Calculated properties

bare (110)-oriented tungsten surface, Cl atom (in Cl3Mo; bonded to Mo, and to W of the surface) of the adsorbed product of the step MoCl4* → MoCl3* + Cl* (earlier: MoCl5 dissociates at its bond to Cl), coverage 0.88 × 10¹⁴ cm⁻²
functional: RPBE ΔSCF on r2SCAN+rVV10 geometries
remark: its lab check passed, but had no case like this; the product may have lower forms
Cl 2p3/2 core-electron binding energy (CEBE) from EF on a scale anchored to one measured line: 198.92 eV

a-Al2O3 functionalized with OH at 7.2 groups/nm², Cl atom (bonded to Ta) of intact adsorbed TaCl5, coverage 0.90 × 10¹⁴ cm⁻²
functional: r2SCAN ΔSCF on r2SCAN+rVV10 geometries
remark: its lab check passed, but had no case like this; one small patch, and a learned potential made the glass; the surface is metastable, as it has a lower form; a bond of the surface opens
Cl 2p3/2 core ionization energy (relative to the vacuum level of the surface with no adsorbate, calibrated using one experimental peak): 202.73 eV

bare (111)-oriented rhodium surface, Cl atom (in Cl4Nb; bonded to Nb) of reacted NbCl5 (split into Cl4Nb (on Rh) and Cl (on Rh)), coverage 1.01 × 10¹⁴ cm⁻²
functional: RPBE ΔSCF on r2SCAN+rVV10 geometries
remark: its lab check passed, but had no case like this; other products may be lower
Cl 2p3/2 core-electron binding energy (CEBE) from EF on a scale anchored to one measured line: 198.05 eV

(111) surface of iridium with 25% of its fcc hollows occupied by oxygen in a 2×2 superstructure, Cl atom (bonded to 2 Ir of the surface) of reacted Cl2 (split into 2 × Cl (on Ir)), coverage 0.98 × 10¹⁴ cm⁻²
functional: r2SCAN ΔSCF on r2SCAN+rVV10 geometries
remark: other products may be lower
Cl 2p3/2 core-electron binding energy (CEBE) from EF on a scale anchored to one measured line: 197.95 eV

(111)-oriented CoSi2 with a bare surface ending in the atomic planes Si, Co, Si, Cl atom (bonded to B, and to Si of the surface; one of 3 alike) of intact adsorbed BCl3, coverage 0.91 × 10¹⁴ cm⁻²
functional: RPBE ΔSCF on r2SCAN+rVV10 geometries
remark: its lab check passed, but had no case like this; at best metastable, as a reacted form is lower
Cl 2p3/2 core-electron binding energy (CEBE) from EF on a scale anchored to one measured line: 199.38 eV

(110) surface of molybdenum with a 2×1 superstructure of oxygen in threefold hollows at half-monolayer coverage, Cl atom (in ClH2Si; bonded to Si) of reacted SiH2Cl2 (split into ClH2Si (on O) and Cl (on Mo)), coverage 0.89 × 10¹⁴ cm⁻²
functional: RPBE ΔSCF on r2SCAN+rVV10 geometries
remark: its lab check passed, but had no case like this; other products may be lower
Cl 2p3/2 core-electron binding energy (CEBE) from EF on a scale anchored to one measured line: 200.07 eV

pristine NiSi(010) in the Pnma setting with b as the smallest lattice parameter, Cl atom (in Cl4W; bonded to W, and to Ni of the surface; one of 2 alike) of reacted WCl6 (split into Cl4W (on Ni and Si) and 2 × Cl (on Si)), coverage 0.89 × 10¹⁴ cm⁻²
functional: RPBE ΔSCF on r2SCAN+rVV10 geometries
remark: its lab check passed, but had no case like this; the thin slab distorts; the surface is metastable, as it has a lower form; other products may be lower
Cl 2p3/2 core-electron binding energy (CEBE) from EF on a scale anchored to one measured line: 198.47 eV

bare NiAl(110) surface, Cl atom (bonded to Ni and 2 Al of the surface) of reacted PCl3 (split into P (on Al and Ni) and 3 × Cl (on Al and Ni)), coverage 1.08 × 10¹⁴ cm⁻²
functional: RPBE ΔSCF on r2SCAN+rVV10 geometries
remark: its lab check passed, but had no case like this; other products may be lower
Cl 2p3/2 core-electron binding energy (CEBE) from EF on a scale anchored to one measured line: 198.86 eV

amorphous HfO2 with 6.7 OH per nm², Cl atom (bonded to Hf; accepting an H bond from O; one of 3 alike) of intact adsorbed HfCl4, coverage 0.84 per nm²
functional: HSE06 ΔSCF on r2SCAN+rVV10 geometries
remark: its lab check passed, but had no case like this; one small patch, and a learned potential made the glass
Cl 2p3/2 core ionization energy (relative to the vacuum level of the surface with no adsorbate, calibrated using one experimental peak): 203.11 eV

hydroxylated m-ZrO2(-111) slab with 4.5 bridge-bonded OH per nm² of surface, Cl atom (bonded to Zr of the surface) of reacted Cl2 (split into Cl (on Zr) and ClHO (with OH from the slab, on Zr)), coverage 0.75 × 10¹⁴ cm⁻²
functional: r2SCAN ΔSCF on r2SCAN+rVV10 geometries
remark: its lab check passed, but had no case like this; other products may be lower
Cl 2p3/2 core ionization energy (relative to the vacuum level of the surface with no adsorbate, calibrated using one experimental peak): 202.60 eV

bare TiN(100) surface, Cl atom (bonded to Si, and to Ti of the surface) of intact adsorbed SiMe3Cl, coverage 0.86 × 10¹⁴ cm⁻²
functional: r2SCAN ΔSCF on r2SCAN+rVV10 geometries
remark: its lab check passed, but had no case like this; at best metastable, as a reacted form is lower; the hole is probably overscreened in this small cell
Cl 2p3/2 core-electron binding energy (CEBE) from EF on a scale anchored to one measured line: 201.45 eV

silanol-terminated SiO2 (α-cristobalite, (101) face) with 4.9 single ≡Si–OH sites per nm², Cl atom (in AlCl3; bonded to Al; one of 6 alike) of reacted Al2Cl6 (split into 2 × AlCl3 (on O)), coverage 0.61 × 10¹⁴ cm⁻²
functional: PBEsol ΔSCF on r2SCAN+rVV10 geometries
remark: its lab check passed, but had no case like this; other products may be lower
Cl 2p3/2 core ionization energy (relative to the vacuum level of the surface with no adsorbate, calibrated using one experimental peak): 204.78 eV

bare Ru(0001), Cl atom (in ClGa; bonded to Ga) of reacted GaCl3 (split into ClGa (on Ru) and 2 × Cl (on Ru)), coverage 0.99 per nm²
functional: RPBE ΔSCF on r2SCAN+rVV10 geometries
remark: its lab check passed, but had no case like this; other products may be lower; a charge-transfer final state, so the main line may lie higher
Cl 2p3/2 core-electron binding energy (CEBE) from EF on a scale anchored to one measured line: 198.36 eV

β-Si3N4(0001) (6.0 NH2/nm², 6.0 NH/nm²), Cl atom (bonded to Si; accepting an H bond from N; one of 2 alike) of intact adsorbed SiCl4, coverage 0.67 × 10¹⁴ cm⁻²
functional: PBEsol ΔSCF on r2SCAN+rVV10 geometries
remark: its lab check passed, but had no case like this
Cl 2p3/2 core ionization energy (relative to the vacuum level of the surface with no adsorbate, calibrated using one experimental peak): 202.71 eV

bare anatase TiO2(101), Cl atom (in Cl3Hf; bonded to Hf, and to Ti of the surface; one of 2 alike) of the adsorbed product of the step HfCl4 → HfCl3* + Cl*, coverage 0.86 per nm²
functional: r2SCAN ΔSCF on r2SCAN+rVV10 geometries
remark: its lab check passed, but had no case like this; the product may have lower forms
Cl 2p3/2 core ionization energy (relative to the vacuum level of the surface with no adsorbate, calibrated using one experimental peak): 203.73 eV

dimerized Si(100) (2×1) fully covered by NH2/H pairs, one per dimer, with the NH2 groups in line along one side of the row, Cl atom (in Cl3Hf; bonded to Hf; one of 3 alike) of the adsorbed product of the step N-H* + HfCl4 → N-HfCl3* + HCl, coverage 0.85 × 10¹⁴ cm⁻²
functional: HSE06 ΔSCF on r2SCAN+rVV10 geometries
remark: its lab check passed, but had no case like this; the product may have lower forms
Cl 2p3/2 core ionization energy (relative to the vacuum level of the surface with no adsorbate, calibrated using one experimental peak): 202.60 eV

bare RuAl(110) surface, Cl atom (in Cl3Hf; bonded to Hf; Cl-Hf 2.38 Å) of reacted HfCl4 (split into Cl3Hf (on Al and Ru) and Cl (on Al and Ru)), coverage 1.00 × 10¹⁴ cm⁻²
functional: RPBE ΔSCF on r2SCAN+rVV10 geometries
remark: its lab check passed, but had no case like this; other products may be lower
Cl 2p3/2 core-electron binding energy (CEBE) from EF on a scale anchored to one measured line: 198.65 eV

bare (0001)-oriented cobalt surface, Cl atom (bonded to 3 Co of the surface; one of 2 alike) of reacted BCl3 (split into BCl (on Co) and 2 × Cl (on Co)), coverage 1.19 × 10¹⁴ cm⁻²
functional: r2SCAN ΔSCF on r2SCAN+rVV10 geometries
remark: its lab check passed, but had no case like this; other products may be lower
Cl 2p3/2 core-electron binding energy (CEBE) from EF on a scale anchored to one measured line: 198.65 eV

clean h-La2O3(0001) surface, Cl atom (in Cl3Hf; bonded to Hf, and to 2 La of the surface) of the adsorbed product of the step HfCl4 → HfCl3* + Cl*, coverage 0.83 × 10¹⁴ cm⁻²
functional: r2SCAN ΔSCF on r2SCAN+rVV10 geometries
remark: its lab check passed, but had no case like this; the product may have lower forms; a little less sure, as it converged slowly
Cl 2p3/2 core ionization energy (relative to the vacuum level of the surface with no adsorbate, calibrated using one experimental peak): 203.23 eV

hydroxylated (111) surface of MgO with a bridging OH coverage of 13.1 nm⁻², Cl atom (bonded to Si; accepting 2 H bonds from O; one of 2 alike) of intact adsorbed SiCl4, coverage 1.09 × 10¹⁴ cm⁻²
functional: r2SCAN ΔSCF on r2SCAN+rVV10 geometries
remark: its lab check passed, but had no case like this; a bond of the surface opens
Cl 2p3/2 core ionization energy (relative to the vacuum level of the surface with no adsorbate, calibrated using one experimental peak): 201.43 eV

pristine surface of amorphous InGaZnO4, Cl atom (bonded to Ta, and to Zn of the surface) of intact adsorbed TaCl5, coverage 0.86 × 10¹⁴ cm⁻²
functional: PBEsol ΔSCF on r2SCAN+rVV10 geometries
remark: its lab check passed, but had no case like this; one small patch, and a learned potential made the glass; partly dissociated, with a bond stretched by over 18%; a bond of the surface opens
Cl 2p3/2 core ionization energy (relative to the vacuum level of the surface with no adsorbate, calibrated using one experimental peak): 204.95 eV

bare (111)-oriented copper surface, Cl atom (bonded to Al) of intact adsorbed AlCl, coverage 1.14 × 10¹⁴ cm⁻²
functional: RPBE ΔSCF on r2SCAN+rVV10 geometries
remark: its lab check passed, but had no case like this
Cl 2p3/2 core-electron binding energy (CEBE) from EF on a scale anchored to one measured line: 199.10 eV

bare (111)-oriented aluminum surface, Cl atom (bonded to Al of the surface) of reacted SiH2Cl2 (split into ClH2Si (on Al) and Cl (on Al)), coverage 0.91 × 10¹⁴ cm⁻²
functional: RPBE ΔSCF on r2SCAN+rVV10 geometries
remark: its lab check passed, but had no case like this; other products may be lower
Cl 2p3/2 core-electron binding energy (CEBE) from EF on a scale anchored to one measured line: 198.29 eV

bare InP(110) surface, Cl atom (bonded to Hf, and to In of the surface; one of 2 alike) of intact adsorbed HfCl4, coverage 0.68 × 10¹⁴ cm⁻²
functional: r2SCAN ΔSCF on r2SCAN+rVV10 geometries
remark: its lab check passed, but had no case like this
Cl 2p3/2 core ionization energy (relative to the vacuum level of the surface with no adsorbate, calibrated using one experimental peak): 203.87 eV